First-principles data

crystal & system & functional & remark & result \\
\hline
aqueous cleavage of the Ge-N bond of Ge(OH)3-NHGeH3 (a cluster model of germanium oxynitride) by HF & plus 3 explicit H2O, etchant conc. 1 M, proceeding associatively & ωB97M-V/C-PCM//B3LYP-D4 & this method missed its lab check & reactant-complex free energy at 25 °C, referenced to the free reactants 24.1 kJ mol⁻¹; G$_{rel}$ of the 1st TS (forming Ge–F bond, 25 °C, zero at separated reactants) 22.3 kJ mol⁻¹; Gibbs free energy of the intermediate (adduct) relative to the separated reactants at 25 °C -32.3 kJ mol⁻¹; G(TS2) − G(separated reactants) for the Ge–N bond-breaking step at 25 °C 11.1 kJ mol⁻¹; G$_{rel}$ of the product complex (25 °C, reference: infinitely separated reactants) -33.1 kJ mol⁻¹ \\
the aqueous cleavage of the Si-O bond of Si(OPO(OH)2)(OSiH3)2-OSiH3 (a cluster model of SiO2) by water (helped by H3PO4) & 3 further explicit waters, etchant at 1 mol/L, associative path & LC-ωPBE-D3(BJ)/SMD//B3LYP-D4 & this method missed its lab check & reactant-complex free energy at 25 °C, referenced to the free reactants -9.7 kJ mol⁻¹; G$_{rel}$ of the 1st TS (forming Si–O bond, 25 °C, zero at separated reactants) 36.9 kJ mol⁻¹; Gibbs free energy of the first intermediate (adduct) relative to the separated reactants at 25 °C 34.1 kJ mol⁻¹; ΔG(TS2, 2 H transfers) vs. separated reactants at 25 °C 34.8 kJ mol⁻¹; second-intermediate free energy referenced to the free reactants (adduct, 25 °C) 25.6 kJ mol⁻¹; Gibbs energy of the third reaction intermediate (adduct) minus the summed Gibbs energies of the individual reactants at 25 °C 32.3 kJ mol⁻¹ \\
the aqueous cleavage of the Si-O bond of Si(CH3)(OH)2-OSiH3 (a cluster model of a low-k organosilicate) by HCl & 3 further explicit waters, etchant at 1 mol/L, its parts already together, associative path & ωB97M-V/C-PCM//B3LYP-D4 & this method missed its lab check & reactant-complex free energy at 25 °C, referenced to the free reactants 12.1 kJ mol⁻¹; free energy of TS1 with respect to the isolated reactants at 25 °C (Si–Cl formation with 2 H transfers) 81.4 kJ mol⁻¹; Gibbs free energy of the intermediate (adduct) relative to the separated reactants at 25 °C 79.7 kJ mol⁻¹; G$_{rel}$ of the product complex (25 °C, reference: infinitely separated reactants) 49.2 kJ mol⁻¹ \\
Si-N cleavage reaction in silicon nitride wet etching by aqueous HF$_2$⁻ (model cluster Si(OH)$_3$-NHSiH$_3$) & plus 3 explicit H2O, etchant conc. 1 M, proceeding associatively & r²SCAN-D4/SMD//B3LYP-D4 & this method missed its lab check & reactant-complex free energy at 25 °C, referenced to the free reactants 1.3 kJ mol⁻¹; G(TS1) − G(separated reactants) for Si–F bond formation with H transfer at 25 °C 36.6 kJ mol⁻¹; Gibbs free energy of the first intermediate (adduct) relative to the separated reactants at 25 °C 23.6 kJ mol⁻¹; ΔG(TS2, 2 H transfers) vs. separated reactants at 25 °C 39.0 kJ mol⁻¹; second-intermediate free energy referenced to the free reactants (adduct, 25 °C) -7.9 kJ mol⁻¹; ΔG(TS3, Si–N cleavage) vs. separated reactants at 25 °C -1.9 kJ mol⁻¹ \\